Computed values

ωB97M-V//r2SCAN+rVV10 gives the reaction Hf(NMe2)4 → HfC8H24N4(H)* (in which the surface's O-H bond parts, with what it took from the surface in brackets; Hf(NMe2)4 = tetrakis(dimethylamido)hafnium) at a full inhibitor layer of CF3C2H4SH (bound by CF3C2H4SH + OH* → C3H4SF3* + H2O; 3.3 per nm²) on amorphous HfO2 film surface with an areal OH density of 6.7/nm² (1.19 nm² surface unit cell) (remark: not checked against measurements; from a constrained structure, not a true saddle; one patch of a glass that a learned potential made) an apparent activation energy relative to the separated reactants of -0.65 eV and a ΔE‡ (from the adsorbed state) of 0.24 eV.

r2SCAN+rVV10 gives the reaction HfCl4 → HfCl3* + Cl* at a full inhibitor layer of octylphosphonic acid (bound by OctPO3H2 → PC8H18O3* + ½ H2; 5.4 per nm²), less one molecule per cell, on clean W(110) (1.48 nm² surface unit cell) (remark: not checked against measurements; a structure isn't fully relaxed; the reference layer relaxed to a lower form; the top may be a constrained point on the way into the layer; the true top may be higher) an apparent activation energy relative to the separated reactants of 1.46 eV and an inhibitor-induced shift in transition-state energy (inhibited minus uninhibited surface, each at its best site) of 4.48 eV.